Computed values

alpha-ThSi2-type LaGe₂ (relaxed using the r2SCAN functional) was studied in r2SCAN with spin–orbit coupling + Boltzmann transport with a constant mean free path (remark: the same calculation in r2SCAN missed its lab check), where its apparent carrier concentration from the magnitude of the mean Hall coefficient at 295 K equals 0.989 ×10²² cm⁻³ and its ratio of Hall mobility to mean free path (in nm) at 295 K equals 3.26 cm²/Vs.
Within DD-PBE0 on HSE06 geometries, Va_{In}-Zn_{In} in cubic In₂O₃ (charge -1, spin 1/2, on the In site with 6 O at a mean 2.18 Å and the In site with 6 O at a mean 2.19 Å, about C1 symmetry, nucleus: O with 1 Zn at 2.13 Å and 3 In at 2.17 to 2.20 Å, 2.88 Å from the atom with the most spin) is found to have a ¹⁷O Fermi contact term of -4.00 MHz, an anisotropic part b of the ¹⁷O hyperfine interaction (A∥ = a_iso + 2b) of -2.56 MHz and a Voronoi atomic spin population ρ of 0.013 electrons.
Mo(CO)6 adsorbed on a full inhibitor layer of benzenethiol (bound by PhSH + NH2* → C6H5S* + NH3; 3.4 per nm²) on NH₂/NH-terminated amorphous Si₃N₄ (4.3 NH₂/nm², 4.3 NH/nm²) (1.16 nm² supercell, gas pressure 10 Pa) was studied in transition-state theory on optB88-vdW//r2SCAN+rVV10 (remark: not checked against measurements; one patch of a glass that a learned potential made; the slab has a lower form; with estimated vibrations), where its log10 θ_mol,eq (fractional, non-reactive) at 250 °C equals -7.8.
Within B2GP-PLYP-D3(BJ)//ωB97X-D3(BJ), the gas-phase dissociative electron attachment e⁻ + tBuOH → tBu + OH⁻ (parent molecule: tert-butanol) (remark: not checked against measurements) is found to have a 0 K thermochemical threshold energy of 2.20 eV.